DFT results

Task: estimate the GGA-PBEsol result for the $\mathrm{Zn_{Cd}}$ defect in CdBa$_{2}$H$_{6}$ (I4/mmm) (1-in-5 replacement).
Answer: substitution energy E$_{sub}$ -0.35 eV

Q: What does r²SCAN give for the $\mathrm{Sc_{Zr}}$ defect in ZrLa$_{2}$MgO$_{6}$ (P2$_{1}$/c) (1-in-4 replacement)?
A: The substitution energy E$_{sub}$ is 2.70 eV.

Task: estimate the TM result for the $\mathrm{In_{Al}}$ defect (next to 2 Ni and 6 Ru) in Al$_{7}$NiRu$_{6}$ (R-3) (1-in-14 replacement) (remark: doubtful: it includes the strain energy of another functional's geometry).
Answer: substitution energy E$_{sub}$ 1.72 eV

Q: What does rMS-RPBEl give for the $\mathrm{As_{Ti}}$ defect in LiNbO3-type TiMgO$_{3}$ (R3c) (1-in-8 replacement) (remark: doubtful: it includes the strain energy of another functional's geometry)?
A: The substitution energy E$_{sub}$ is 6.66 eV.

Q: What does HSE give for the $\mathrm{Hf_{La}}$ defect in LaRb$_{3}$Cl$_{6}$ (R-3) (1-in-4 replacement) (remark: doubtful: it includes the strain energy of another functional's geometry)?
A: The substitution energy E$_{sub}$ is 3.44 eV.

Task: estimate the r²SCAN result for the $\mathrm{Ga_{Si}}$ defect (9-fold site) in Ni$_{6}$LaSi$_{4}$ (P-6m2) (1-in-12 replacement).
Answer: substitution energy E$_{sub}$ 0.75 eV

Q: What does WC give for the $\mathrm{S_{Br}}$ defect in HgBa$_{2}$O$_{2}$Br$_{2}$ (C2/m) (1-in-8 replacement)?
A: The substitution energy E$_{sub}$ is 2.70 eV.

Task: estimate the SOGGA11 result for Ta substituting for Ti in CaTiGeO5 (C2/c) (1 in 4) (remark: doubtful: it includes the strain energy of another functional's geometry).
Answer: substitution energy E$_{sub}$ 0.61 eV

Q: What does rVV10 give for the $\mathrm{Cd_{Mg}}$ defect in MgC$_{2}$ (P4$_{2}$/mnm) (1-in-16 replacement) (remark: doubtful: it includes the strain energy of another functional's geometry)?
A: The substitution energy E$_{sub}$ is 2.18 eV.

Q: What does GGA-PBEsol give for the $\mathrm{N_{C}}$ defect (next to 3 Mo and 1 Si) in MoSi$_{2}$C$_{3}$ (P6$_{3}$mc) (1-in-24 replacement)?
A: The substitution energy E$_{sub}$ is -1.61 eV.

Q: What does r2SCAN+D3(BJ)-ATM give for the $\mathrm{W_{Nb}}$ defect in NbKO$_{3}$ (Amm2) (1-in-6 replacement)?
A: The substitution energy E$_{sub}$ is 2.20 eV.

Q: What does MACE-MPA-0 (machine-learned potential) give for the $\mathrm{As_{Sb}}$ defect (next to 3 K and 8 Rb) in NaKRb$_{4}$Sb$_{2}$ (P-6m2) (1-in-8 replacement)?
A: The substitution energy E$_{sub}$ is 0.33 eV.

Q: What does DFT-LDA give for the $\mathrm{Se_{S}}$ defect (site 2 of 3) in wurtz-stannite CdAg$_{2}$GeS$_{4}$ (1-in-16 replacement) (remark: doubtful: it includes the strain energy of another functional's geometry)?
A: The substitution energy E$_{sub}$ is 0.43 eV.

Task: estimate the DFT-LDA result for the $\mathrm{S_{O}}$ defect (site 1 of 3) in Al$_{3}$Ga$_{2}$O$_{8}$ (C2/m) (1-in-16 replacement) (remark: doubtful: it includes the strain energy of another functional's geometry).
Answer: substitution energy E$_{sub}$ 4.93 eV

Task: estimate the optB88-vdW result for the $\mathrm{Y_{La}}$ defect (4-fold site) in SnRu$_{2}$La$_{5}$ (Fmmm) (1-in-20 replacement) (remark: doubtful: it includes the strain energy of another functional's geometry).
Answer: substitution energy E$_{sub}$ -0.28 eV

Q: What does r²SCAN give for the $\mathrm{Tl_{Ge}}$ defect in PdGeS (Pca2$_{1}$) (1-in-8 replacement)?
A: The substitution energy E$_{sub}$ is 1.46 eV.

Q: What does r2SCAN+rVV10+SOC give for the $\mathrm{Pb_{Si}}$ defect (4-fold site) in NiCaSi$_{2}$ (C2/c) (1-in-16 replacement) (remark: doubtful: it includes the strain energy of another functional's geometry)?
A: The substitution energy E$_{sub}$ is 1.74 eV.

Q: What does DFT-LDA give for Pb substituting for Ti in Ti3Ni4 (R-3) (1 in 12) (remark: doubtful: it includes the strain energy of another functional's geometry)?
A: The substitution energy E$_{sub}$ is 1.05 eV.

Q: What does WC give for the $\mathrm{Bi_{Te}}$ defect (site 1 of 2) in InSbTe$_{2}$ (R3m) (1-in-14 replacement) (remark: doubtful: it includes the strain energy of another functional's geometry)?
A: The substitution energy E$_{sub}$ is 0.37 eV.

Q: What does GGA-PBEsol give for As substituting for Se (site 2 of 3) in Pb7S4Se3 (P1) (1 in 6) (remark: doubtful)?
A: The substitution energy E$_{sub}$ is 1.31 eV.

Task: estimate the r²SCAN result for the $\mathrm{Al_{Hg}}$ defect in HgCu$_{2}$I$_{4}$ (P-42m) (1-in-4 replacement).
Answer: substitution energy E$_{sub}$ -0.11 eV

Task: estimate the MACE-MPA-0 (machine-learned potential) result for the $\mathrm{Ta_{Hf}}$ defect in MoNb$_{2}$Hf (F-43m) (1-in-8 replacement).
Answer: substitution energy E$_{sub}$ -0.34 eV

Q: What does vdW-DF-C09 give for the $\mathrm{Pt_{Ni}}$ defect in Ni$_{2}$CaO$_{5}$ (Pmmn) (1-in-8 replacement) (remark: doubtful: it includes the strain energy of another functional's geometry)?
A: The substitution energy E$_{sub}$ is 1.77 eV.

Task: estimate the GGA-PBEsol result for Cs at the Rb position (7-fold site) in As1 Li1 O4 Rb2 (P2_1) (1/8 substitution) (remark: doubtful: it relaxed to a cell whose proportions differ from the given one's by over 8%).
Answer: substitution energy E$_{sub}$ 0.00 eV